{"compound": "(100) surface of Si0.5Ge0.5 in the 2×1 reconstruction with one H at each end of every dimer", "system": "etch step H2O2(g) → H2O (near the surface, with no covalent bond to it) + O (on the site's neighbour Si and a further Si), with the surface's Si-Si parted (the first reaction of H2O2 near the Ge-Si back bond of (*Ge)(*Si)(*SiH)GeH), near the site: one Si that starts bonded to Si at 2.34, Si at 2.36, Si at 2.39 and Ge at 2.40 Å, 1.22 nm² cell", "method": "transition-state theory on rev-vdW-DF2//r2SCAN+rVV10", "remark": "r2SCAN+rVV10 missed its lab check on barriers; another bond may react more easily; one random arrangement of the alloy", "log10 of the reaction rate per free site in s⁻¹ from the gas phase at 1 Torr and 25 °C": -2.9, "log10 of the reaction rate per free site in s⁻¹ from the gas phase at 1 Torr and 250 °C": -0.7, "log10 of the reaction rate per free site in s⁻¹ from the gas phase at 1 Torr and 600 °C": 0.6, "log10 k (k in s⁻¹, reaction from the adsorbed state, 25 °C)": 3.0, "log10 k (k in s⁻¹, reaction from the adsorbed state, 250 °C)": 6.7, "log10 k (k in s⁻¹, reaction from the adsorbed state, 600 °C)": 8.8}
{"compound": "Si/Ti-terminated TiSi(210) with one Ti atom 3.1 Å below the surface replaced by Ga", "system": "unit-cell axes b < c < a, Ga not retained on the lattice site", "method": "r2SCAN+rVV10 on rescaled rev-vdW-DF2 geometries", "remark": "the same calculation in rev-vdW-DF2 missed its lab check on pure metals", "Ga-on-Ti defect formation energy E_f (chemical potentials: gas-phase GaH3 − 3/2 H2 for Ga, elemental solid for Ti) [eV]": 1.74, "segregation energy relative to the equivalent site 5.1 Å below the surface (negative if this site is favored) [eV]": -0.53}
{"compound": "bare monoclinic ZrO2(-111)", "system": "Si atom (bonded to 3 Cl and Si) of intact adsorbed Si2Cl6, coverage 0.75 per nm²", "method": "PBEsol ΔSCF on r2SCAN+rVV10 geometries", "remark": "not checked against measurements; at best metastable, as a reacted form is lower", "Si 2p3/2 binding energy shift relative to Si bonded to 3 Cl and Si in gas-phase Si2Cl6 [eV]": -1.67}
{"compound": "(10-10) LaCl3 surface", "system": "reaction La(PF3)2* + 3 Cl* → La vacancy + LaCl3(PF3)2(g) at a top La atom (originally bonded to 8 Cl), surface area of 1.96 nm² per cell", "method": "HSE06-D3(BJ)//r2SCAN+rVV10", "remark": "not checked against measurements; a state may be metastable", "energy to desorb the etch product [eV]": 4.19}
{"compound": "m-HfO2", "system": "sulfur on the oxygen site adjacent to tantalum on the hafnium site (S_O–Ta_Hf), charge 0, spin 1/2, on the O site with 3 Hf at a mean 2.08 Å, about C1 symmetry, nucleus: Hf with 7 O at 2.04 to 2.23 Å, 3.49 Å from the atom with the most spin", "method": "PBEsol on HSE06 geometries", "remark": "hardly checked against measurements for such a metal; the isotropic part lacks core polarization", "¹⁷⁷Hf isotropic hyperfine parameter a_iso [MHz]": 12.4, "¹⁷⁷Hf anisotropic hyperfine parameter b (A∥ = a + 2b) [MHz]": -0.42}
{"compound": "fluorinated α-Al2O3(0001), with 15.3 F per nm²", "system": "reaction Al* + 3 F* + 3 Hdmae(g) → Al vacancy + Al(dmae)3(g) + 3 HF(g) (dmae = 2-dimethylaminoethoxide) at a top Al atom (originally bonded to 3 O and 3 F), 1.37 nm² cell", "method": "rev-vdW-DF2//r2SCAN+rVV10", "remark": "r2SCAN+rVV10 missed its lab check on which materials etch", "ΔE_rxn per atom removed (overall reaction) [eV]": 3.92}
{"compound": "Cl–Si(111) (one Si–Cl bond per top-layer atom)", "system": "O atom (bonded to 2 Si of the surface) of reacted H2O2 (split into H2O (with no bond to the surface) and O (on Si)), adsorption density 0.87 nm⁻²", "method": "r2SCAN+rVV10", "remark": "other products may be lower", "length of the shortest bond from oxygen to surface silicon [Å]": 1.61, "maximum O–Si bond distance to the substrate [Å]": 1.63, "height h above the top non-H atom of the adsorbate-free slab [Å]": -1.8}
{"compound": "TiO2(001) (anatase, hydroxylated, terminal OH at 4.7 nm⁻²)", "system": "In atom (bonded to 3 C, and to O of the surface) of intact adsorbed InMe3, adsorption density 0.78 nm⁻²", "method": "PBEsol ΔSCF on r2SCAN+rVV10 geometries", "remark": "not checked against measurements; the real surface's full reconstruction is left out", "core-level shift (CLS) of In 3d5/2 relative to indium coordinated by 3 C in a free trimethylindium molecule [eV]": -1.42}
{"compound": "reaction TiBr4* → TiBr3* + Br* on Al-terminated γ-TiAl(110) precovered with 8.8 H per nm²", "system": "in-plane cell area 1.37 nm²", "method": "rev-vdW-DF2", "remark": "this method missed its lab check on clean surfaces' barriers", "barrier height from the adsorbed reactant to the transition state [eV]": 0.41, "transition-state energy referenced to the vapour-phase reactant [eV]": -2.02, "change in apparent activation energy relative to the clean surface, both measured from the gas phase [eV]": -0.01}
{"compound": "amorphous 10:1:1 indium-gallium-zinc oxide", "system": "O atom (bonded to 1 In, 1 Ga and 1 Zn; 3.82 Å from the defect) at an O vacancy with one H 2.3 Å away (charge -1; as H on metal; the missing O was bonded to 3 In; the metals nearest to the vacant site are In at 1.5 Å, In at 1.9 Å, In at 2.3 Å, In at 3.1 Å and In at 3.5 Å)", "method": "r2SCAN", "remark": "not checked against measurements; a learned potential made the glass; it may ionize in a larger cell; metals trap two of the electrons, and in HSE06 such forms are almost never as stable as charge +1; without the cell's charged background, about 0.2 eV higher per unit of positive charge; with the core hole its sign may differ", "O 1s XPS binding energy shift (initial-state approximation) referenced to the mean of all O sites in the defect-free film [eV]": 0.57, "initial-state O 1s core-level binding energy shift relative to the same atom in the defect-free structure [eV]": 0.17}
{"compound": "MoF6 adsorbed on (112)-oriented, Si-terminated tetragonal MoSi2 after prior adsorption of 7.3 F atoms/nm²", "system": "in-plane cell area 1.24 nm²", "method": "r2SCAN+rVV10//rev-vdW-DF2", "remark": "the same calculation in rev-vdW-DF2 missed its lab check on clean surfaces; the surface itself rearranges; the layer rearranges into a higher form than its reference, and a lower one may exist; may include a further rebuilding of the surface", "adsorbate binding energy (negative = attractive) [eV]": -1.38}
{"compound": "bare Cu(111) slab", "system": "F atom (bonded to S; F-S 1.69 Å; one of 2 alike) of intact adsorbed SF4, adsorption density 1.14 nm⁻²", "method": "r2SCAN ΔSCF on r2SCAN+rVV10 geometries", "remark": "not checked against measurements", "EB(F 1s) plus adsorbate-free surface work function, minus EB of F bonded to S in gaseous SF4 (F–S 1.66 Å) [eV]": -2.94, "initial-state part of the F 1s shift (relative to F bonded to S in gaseous SF4, F-S 1.66 Å, after adding the adsorbate-free surface's work function) [eV]": 0.28, "final-state (screening) part of the F 1s shift (relative to F bonded to S in gaseous SF4, F-S 1.66 Å, after adding the adsorbate-free surface's work function) [eV]": -3.22}